- Cl on O's site in amorphous In-Ga-Zn oxide (In:Ga:Zn = 2:1:2), at an O site originally bonded to Ga at 1.80 Å, Zn at 1.96 Å, In at 2.10 Å: DD-PBE0 (remark: a learned potential made the glass; not checked against measurements; one site in one model) (1-/1+) defect level below the bottom of the conduction band -1.59 eV
- non-crystalline SiCN hydrogenated to 21 at.% H (cell formula Si<sub>46</sub>N<sub>32</sub>C<sub>26</sub>H<sub>28</sub>), reaction Si-H + NH3 → Si-NH2 + H2 of one molecule with one Si-H bond, at one 1.48 Å bond picked as typical, with the attacked Si bonded to 1 H, 1 N and 2 C, and the leaving H to 1 Si, at the transition state: r2SCAN+rVV10 (remark: the glass is a bond-switching model) Bader charge on Si at the site of attack 2.82 e, Bader charge of the leaving hydrogen -0.40 e, QTAIM charge of the molecule's N atom -1.52 e, q<sub>Bader</sub>(transferred H) 0.27 e
- gaseous TaO(NH2)⁻, doublet, anion of: amidooxotantalum: ωB97X-D3(BJ) r(Ta-O) 1.743 angstrom, r(Ta-N) 2.023 angstrom, angle subtended at Ta by N and O 122 deg
- clean (0001) face of Al<sub>2</sub>O<sub>3</sub> in the alpha phase, C atom (bonded to 3 C and Pt) of intact adsorbed Pt(MeCp)Me3, at a coverage of 0.73/nm²: HSE06 ΔSCF on r2SCAN+rVV10 geometries (remark: its lab check passed, but had no case like this) carbon 1s ionisation energy referred to the adsorbate-free surface's vacuum level after calibration against a single measured line 290.73 eV
- amorphous Ga-Zn oxide (Ga:Zn = 1:1), H on metal at an O vacancy holding one H (charge -1; with two electrons trapped on metals): LAK on r2SCAN geometries (remark: such values missed their lab check, which had only other elements; a learned potential made the glass; most sites are probably less stable than at charge +1) mean magnitude of the ²H quadrupolar coupling constant C_Q over 6 sites 0.070 MHz, minimum magnitude of the ²H quadrupolar coupling constant C_Q over 6 sites 0.051 MHz, largest ²H NMR quadrupolar coupling magnitude C_Q in a set of 6 sites 0.093 MHz, standard deviation (1σ) of the magnitude of the ²H quadrupolar coupling constant C_Q over 6 sites 0.015 MHz
- gas-phase reaction MoO2Br2 + cyclo[OSiH2OSiH2OSiH2] → MoO2(OSiH2OSiH2OSiH2Br)Br, second reactant: a molecular model of a siloxane ring of three Si; surface modeled: silica: transition-state theory with Eckart tunneling on ωB97M-V//ωB97X-D3(BJ) (remark: not checked against measurements) log10 of the bimolecular rate constant in cm³/(molecule·s) at 100 °C (high-pressure limit) -27.6, log10 of the bimolecular rate constant in cm³/(molecule·s) at 200 °C (high-pressure limit) -25.0, log10 of the bimolecular rate constant in cm³/(molecule·s) at 300 °C (high-pressure limit) -23.2, log10 of the bimolecular rate constant in cm³/(molecule·s) at 400 °C (high-pressure limit) -22.0
- low-density non-crystalline InGaZnO<sub>4</sub> (mass density 5.53 g/cm³), O atom (bonded to 1 In, 1 Ga and 1 Zn; 3.37 Å from the defect) at an O vacancy holding one H (charge -1; as H on metal; the missing O was bonded to 1 Ga and 2 Zn; nearest metals Ga at 1.6 Å, Zn at 2.4 Å, Zn at 2.8 Å, Zn at 3.3 Å and Ga at 3.3 Å): r2SCAN (remark: not checked against measurements; a learned potential made the glass; metals trap two of the electrons, and in HSE06 such forms are almost never as stable as charge +1; without the cell's charged background, about 0.2 eV higher per unit of positive charge; with the core hole its sign may differ) initial-state chemical shift of the O 1s binding energy from its mean in the defect-free film 0.12 eV, initial-state chemical shift of the O 1s XPS binding energy from the same atom's defect-free value 0.25 eV
- aqueous C6H11N3O2²⁺, singlet, protonated at amine N, carboxyl O and ring N ×2; ligand, in any protonation state: L-histidinate: ωB97M-V/SMD//B3LYP-D4 with no outer waters q<sub>IAO</sub>(most negative donor atom) -0.57 e, highest IAO charge on any H atom 0.445 e
- gas-phase dissociation InMe2(tBu) → InMe(tBu) + CH3: PBE0-D3(BJ)//ωB97X-D3(BJ) (remark: not checked against measurements) BDE at 0 K 2.52 eV
- quartz (SiO<sub>2</sub>) (P3<sub>2</sub>21, #154), Cu interstitial defect, total spin moment of 0 μB in the +1 charge state and 1 μB in the 0 charge state: DD-r2SCAN (remark: one charge is never the lowest (negative U); one vibration describes it poorly; from an extrapolated curve; such values missed their lab check) mean number of phonons emitted (Huang–Rhys factor) on relaxing in charge state 0 from the charge +1 geometry 84
- atomic Cl overlayer on the Al-Co co-terminated (110) face of CoAl, 0.91 nm² surface supercell: optB88-vdW//rev-vdW-DF2 (remark: not checked against measurements; at best metastable in rev-vdW-DF2) mean reaction energy per adsorbate for forming the adlayer from Cl<sub>2</sub>(g), at 13.2 nm⁻² -1.41 eV
- Zr–O bond cleavage in Zr(OH)<sub>2</sub>F-OZr(OH)<sub>3</sub> (a cluster model of ZrO<sub>2</sub>) by H<sub>2</sub>O<sub>2</sub> in aqueous solution with the reagent's O–O bond left intact, extra explicit waters: 3, etchant: 1 M, path: new group binds to the metal first: ωB97M-V/C-PCM//B3LYP-D4 (remark: this method missed its lab check; includes the metal's uptake of water; the metal may hold too few waters; forms with a further bridge, which can be much lower, were left out) Gibbs energy change ΔG for forming the prereaction complex from the separated reactants at 25 °C -69.6 kJ mol⁻¹, free-energy difference at 25 °C (first intermediate, with the bond intact and a non-water entering group attached to the metal, minus separated reactants) -102.7 kJ mol⁻¹, ΔG‡(TS2, H transfer) measured from the separated reactants at 25 °C -96.5 kJ mol⁻¹, free energy of intermediate 2, with the bond unbroken and a new non-aqua ligand on the metal centre, relative to the isolated reactants at 25 °C -136.6 kJ mol⁻¹, ΔG(TS3, Zr–O cleavage) vs. separated reactants at 25 °C -21.4 kJ mol⁻¹, Gibbs free energy of the product complex relative to the separated reactants at 25 °C -79.2 kJ mol⁻¹
- amorphous indium-gallium oxide (1:1 In:Ga), Ga atom (neighbours O at 1.84, 1.89, 1.95 and 1.97 Å; H at 1.64 Å; nearest metal Ga at 2.94 Å; 1.64 Å from the defect) at interstitial H (charge -1; as H on metal; nearest metals Ga at 1.6 Å, In at 1.8 Å, Ga at 3.3 Å, In at 3.3 Å and In at 3.5 Å): r2SCAN (remark: not checked against measurements; a learned potential made the glass; usually not the lowest form at this charge; includes a lasting rearrangement of the glass; without the cell's charged background, about 0.2 eV higher per unit of positive charge; with the core hole its sign may differ) initial-state chemical shift of the Ga 1s binding energy from its mean in the defect-free film -0.01 eV, initial-state chemical shift of the Ga 1s XPS binding energy from the same atom's defect-free value -0.23 eV
- Al(CH<sub>3</sub>CH(CH<sub>2</sub>)CH<sub>3</sub>)2* + TaI<sub>5</sub>* → Al(CH<sub>3</sub>CH(CH<sub>2</sub>)CH<sub>3</sub>)2I* + TaI<sub>4</sub>* on the Al-terminated Al<sub>3</sub>Ta(110) surface: harmonic transition-state theory on optB88-vdW//rev-vdW-DF2 (remark: the same calculation in rev-vdW-DF2 missed its lab check on barriers; close to its periodic image, so may depend on the cell's size) log10(k<sub>rev</sub>/s⁻¹) at 300 °C, per site at unit coverages 1.8
- B at the Σ5 (210)[001] symmetric tilt grain boundary in bcc Mo, substituting for Mo, 1.13 solute atoms per nm²: r2SCAN (remark: the solute changed the boundary's structure) shortest B-Mo contact 2.28 angstrom, net Bader charge of the B solute atom -1.11 e, segregation-induced normal expansion of the grain boundary, relative to the undecorated boundary -0.08 angstrom
- In-Ga-Zn oxide (amorphous, 3:2:1 metal atomic ratio), O atom (bonded to 1 In and 2 Ga; 3.03 Å from the defect) at an O vacancy holding one H (charge +1; as H on metal; the missing O was bonded to 3 In and 1 Ga; nearest metals Ga at 2.1 Å, In at 2.2 Å, In at 2.3 Å, In at 2.6 Å and Zn at 3.6 Å): r2SCAN (remark: not checked against measurements; a learned potential made the glass; without the cell's charged background, about 0.2 eV higher per unit of positive charge; with the core hole its sign may differ) initial-state chemical shift of the O 1s binding energy from its mean in the defect-free film 0.30 eV, initial-state chemical shift of the O 1s XPS binding energy from the same atom's defect-free value -0.09 eV
- HfCl<sub>4</sub>* dissociation to HfCl<sub>3</sub>* + Cl* over Si-terminated HfSi(210) (lattice constants b < c < a): r2SCAN+rVV10//rev-vdW-DF2 (remark: the same calculation in rev-vdW-DF2 missed its lab check) E<sub>TS</sub> − E<sub>IS</sub>, with the adsorbed reactant as initial state 0.42 eV, transition-state level on the energy profile, with the gas-phase reactant as zero -2.45 eV
- bare W(110) surface, pyridine adsorbed, 1.13 nm² surface unit cell: transition-state theory on rev-vdW-DF2//r2SCAN+rVV10 (remark: this method missed its lab check on desorption) Arrhenius desorption activation energy of the intact molecule at 250 °C 2.90 eV, log10[k<sub>des</sub>,mol (s⁻¹)] at 150 °C -16.1, log10[k<sub>des</sub>,mol (s⁻¹)] at 250 °C -9.5, log10[k<sub>des</sub>,mol (s⁻¹)] at 350 °C -5.0, log10[k<sub>des</sub>,mol (s⁻¹)] at 450 °C -1.8
- periclase (MgO), C dopant on an O site, charge -1, spin 1/2, about D3d symmetry, nucleus: C with 6 Mg at 2.11 Å, part of the defect and with the most spin: PBEsol on HSE06 geometries carbon-13 contact hyperfine coupling 23.2 MHz, dipolar part of the ¹³C hyperfine interaction, (A∥ − A<sub>iso</sub>)/2 57.9 MHz, atomic spin population (Voronoi partitioning) 0.667 electrons
- bare Cu(111), reaction Hf(MeCp)2Me(OMe) → Hf(MeCp)2(OMe)* + Me* (Hf(MeCp)2Me(OMe) = methoxo(methyl)bis(methylcyclopentadienyl)hafnium) at a full inhibitor layer of acetic acid (bound by AcOH → C2H3O2* + ½ H2; 6.7 per nm²), less one molecule per cell,, 1.48 nm² cell: r2SCAN+rVV10 (remark: not checked against measurements; a product has no bond to the surface, and might desorb; the inhibitors move aside, over an unknown barrier) reaction energy to the adsorbed products, relative to the separated reactants 0.33 eV
- the reaction MoO(NH3)Cl2* → MoOCl2* + NH3* on Mo/N-terminated β-Mo2N(001): harmonic transition-state theory on optB88-vdW//rev-vdW-DF2 (remark: the same calculation in rev-vdW-DF2 missed its lab check on barriers) log10(k<sub>1</sub>/s⁻¹), forward step, T = 200 °C 6.1, log10(k<sub>1</sub>/s⁻¹), forward step, T = 300 °C 7.2, log10(k<sub>1</sub>/s⁻¹), forward step, T = 400 °C 7.9
- gaseous TiMeF2, name: difluoro(methyl)titanium: binary-encounter-Bethe (BEB) theory on Hartree-Fock orbitals with an ωB97M-V threshold (remark: not checked against measurements; Hartree-Fock's electronic state may differ from DFT's) Maxwellian electron-impact ionization rate coefficient at T<sub>e</sub> = 2 eV 1.5e-16 m³/s, Maxwellian electron-impact ionization rate coefficient at T<sub>e</sub> = 3 eV 1.1e-15 m³/s, Maxwellian electron-impact ionization rate coefficient at T<sub>e</sub> = 5 eV 7.8e-15 m³/s, Maxwellian electron-impact ionization rate coefficient at T<sub>e</sub> = 10 eV 4.5e-14 m³/s
- bare NiSi(010), in the setting Pnma, whose b is the shortest axis, surface Si atom (bonded to 4 Ni and Si, and to Si of the adsorbate; 0.1 Å above the adsorbate-free surface's top heavy atom) beside intact adsorbed SiMeCl3, coverage 0.89 per nm²: r2SCAN ΔSCF on r2SCAN+rVV10 geometries (remark: its lab check passed, but had no case like this; the thin slab distorts; the surface is metastable, as it has a lower form; at best metastable, as a reacted form is lower) silicon 2p3/2 electron binding energy below the Fermi level after calibration against a single experimental peak 99.22 eV, ΔE<sub>B</sub>(Si 2p3/2) relative to the substrate line -0.35 eV, initial-state contribution to the Si 2p3/2 core-level shift relative to the substrate peak -0.36 eV, ΔBE_final(Si 2p3/2) vs. substrate peak 0.01 eV
- ZrO<sub>2</sub>:Sr (Pca2₁, 6.25% cation-site substitution, 3.12% of O sites vacant for charge balance), (001) film, +2% biaxial strain, one Zr<sub>30</sub>Sr<sub>2</sub>O<sub>62</sub> SQS: r2SCAN+rVV10 calculated density 5.724 g/cm3, ω<sub>eff</sub> of the polar phonons 272 cm-1